Compound; Symmetry; Case; Functional; Remark; Result; expt.
PdPtSi; P63mc; -; PBEsol; -; calculated band gap 0.00 eV; -
Cs2LaScCd2S6; C2/m; 1 + 1 superlattice; LDA; -; volume 26.4 Å³ per atom; -
tetragonal Ta3Fe2 intermetallic; No. 139; -; PBEsol+DMFT; -; "largest lasting moment of a d shell in the paramagnet 1.205 μB; largest instantaneous moment of a d shell 2.039 μB; mass enhancement of the quasiparticles 3.070"; -
rhombohedral Nb2RuCo3 intermetallic; No. 166; -; PBEsol; -; density of states within about 0.4 eV of the Fermi level 1.451 states/eV per atom; -
tetragonal zinc arsenide (ZnAs2); No. 98; -; optB88-vdW; -; formation energy -0.05 eV per atom; ZnAs2 (P21/c): formation enthalpy -7.6 kcal/mol (298 K)
CrSCl; -; ultrathin sheet, double layer, interlayer rotation 180°, Cl at the Cr top site; TM; doubtful; electron affinity 5.52 eV; -
CrB-type VB; Cmcm; -; LAK; -; density of states within about 0.4 eV of the Fermi level 0.298 states/eV per atom; -
Nd2CdHg; P4/mmm; 1 + 1 superlattice; r2SCAN; doubtful: the cells may be in different spin or electronic states, so their differences needn't come from the stated change; volume 29.1 Å³ per atom; -
tetragonal lanthanum lutetium potassium fluoride (LaLuK2F8); No. 123; m/n superlattice, m = 1, n = 1; MS1; -; calculated band gap 6.94 eV; -
orthorhombic CuAgP2N4; No. 17; m/n superlattice, m = 2, n = 2; HSE06; -; electron effective mass 0.48 electron masses; -
B2 HfRu; -; -; PBEsol; -; density of states within about 0.4 eV of the Fermi level 0.275 states/eV per atom; -
monoclinic ordered Zn0.5Cd0.5S0.25Se0.25Te0.5; No. 5; m/n superlattice, m = 1, n = 1; Stillinger-Weber (force field); -; elastic Debye temperature 254.8 K; -
orthorhombic Y2MnRh2 intermetallic; No. 71; -; PET-OMat-S (machine-learned potential); -; volume 20.2 Å³ per atom; -
Bi2TaVO8; P2/c; 2 + 2 superlattice; r2SCAN; -; hole mass (harmonic mean over directions) 0.792 m_e; -
SrMgBi; I4/mmm; -; PET-OMat-S (machine-learned potential); -; volume 31.8 Å³ per atom; -
cubic Mo3Mg intermetallic; No. 223; -; OFR2; -; calculated band gap 0.00 eV; -
PdAl; Pnma; -; r2SCAN; -; volume 14.4 Å³ per atom; -
InGaSSe2; -; ultrathin sheet, double layer, interlayer rotation 180°, Se at the Ga top site; CHGNet 0.3.0+D3(BJ) (machine-learned potential); -; binding energy of the two layers 0.380 J/m²; -
tetragonal OsCoSn4 intermetallic; No. 97; -; r²SCAN-L; doubtful: it includes the strain energy of another functional's geometry; formation energy 0.10 eV per atom; -
trigonal potassium scandium indium oxide (K2ScInO4); No. 164; m/n superlattice, m = 1, n = 1; RPA@r²SCAN; -; formation energy -2.45 eV per atom; -
trigonal MnSeS; No. 156; m/n superlattice, m = 3, n = 3; rev-vdW-DF2; -; "density of states within about 0.4 eV of the Fermi level 0.518 states/eV per atom; spin polarisation near the Fermi level -31.73 %; largest spin moment on one atom 2.775 μB"; -
monoclinic Co2CuPtNi2Si6; No. 6; m/n superlattice, m = 1, n = 1; PET-OMat-S (machine-learned potential); -; "shear modulus (Hill average) 31.14 GPa; Young's modulus (Hill average) 87.68 GPa; Poisson's ratio (Hill average) 0.408; longitudinal speed of sound in a polycrystal 5.434 km/s; transverse speed of sound in a polycrystal 2.145 km/s; elastic Debye temperature 303.6 K"; -
tetragonal ordered HfTa0.5Nb0.5Cr4; No. 115; m/n superlattice, m = 1, n = 1; MACE-MPA-0 (machine-learned potential); -; formation energy -0.11 eV per atom; -
tetragonal HfGeO4; No. 88; -; PBEsol0; -; calculated band gap 6.86 eV; -
hexagonal MoRuCo intermetallic; No. 194; -; LAK; doubtful: the average over energy may be far from the value at the Fermi level itself, and can even change the other way; density of states within about 0.4 eV of the Fermi level 0.672 states/eV per atom; -
C49 ZrSi2; -; -; vdW-DF2; -; calculated band gap 0.00 eV; band gap 0 eV (metallic, no gap)
rhombohedral NiAuAg2 intermetallic; No. 160; -; PBEsol+DMFT; -; "largest lasting moment of a d shell in the paramagnet 0.504 μB; largest instantaneous moment of a d shell 1.026 μB; mass enhancement of the quasiparticles 2.741"; -
rhombohedral BaNi2Ga intermetallic; No. 166; -; SevenNet-0 (machine-learned potential); -; volume 21.9 Å³ per atom; -
tetragonal CoCu3 intermetallic; No. 139; -; MACE-MPA-0 (machine-learned potential); -; volume 11.8 Å³ per atom; -
tetragonal thallium potassium cadmium oxide (TlKCdO2); No. 107; -; PBEsol; -; formation energy -0.82 eV per atom; -
zircon-type GdVO4; -; -; PBEsol+U; -; magnetic moment 1.17 μB per atom; -
trigonal strontium indium tin hydride (SrInSnH); No. 156; -; SevenNet-l3i5 (machine-learned potential); -; "shear modulus (Hill average) 11.03 GPa; Young's modulus (Hill average) 29.65 GPa; elastic constant C11 58.08 GPa; elastic constant C12 33.55 GPa; elastic constant C13 22.85 GPa; elastic constant C33 31.89 GPa"; -